Calculated properties

Crystal	Symmetry	Case	Functional	Result
Sn2PdLi2	P-3m1	wavelength: 633, thickness: 10	GGA-PBEsol	a* minus b* in the CIE L*a*b* colour space 2
Zn4N2Te	I-4	-	r²SCAN	calculated Kane parameter E_p for the transition across the lowest direct bandgap 4.77 eV; calculated energy of the absorption threshold above the fundamental gap 0.29 eV
chalcopyrite ZnSiP2	I-42d	-	r2SCAN+rVV10	volume per atom 18.8 Å3/atom
SnAuLi	P6_3/mmc	-	GGA-PBEsol	intrinsic resistivity at 300 K 16.8 uOhm cm
Ga2Ru2LaC	P4/mmm	-	a learned potential, harmonic, on a structure that the potential relaxed and DFT didn't	wavenumber of the lowest-lying q = 0 optical phonon computed with an ML potential (negative for an unstable mode) 123 cm-1; ω_max(Γ) (MLIP, no LO-TO splitting) 497 cm-1; minimum phonon frequency over cell-doubling q-points with a machine-learned interatomic potential (negative values denote imaginary frequencies) -92 cm-1; imaginary soft-mode frequency from an ML potential (most negative value, 0 if none) -92 cm-1; maximum phonon frequency (machine-learning potential) 713 cm-1
Ag4PO4I	P2_1/m	-	r²SCAN	m*_DOS,e 0.32 m₀; smallest principal value of the conduction-band effective mass tensor 0.29 m₀; m*_e along the heaviest axis 0.37 m₀; energy of the next band above the CBM at the same k-point, relative to the CBM 1.68 eV; DOS effective mass m_d* for holes 2.17 m₀; m_h* along the lightest direction 0.63 m₀
AuKPo	P4/nmm	-	r2SCAN+rVV10	mass density 7.84 g/cm^3; decomposition energy ΔE_d (compound minus competing phases) 155 meV atom⁻¹; cohesion energy 2.83 eV per atom; DOS at E_F 0.06 per eV per atom
Ni5Sr2Ge3	R-3m	-	r2SCAN+rVV10	E_form -0.44 eV per atom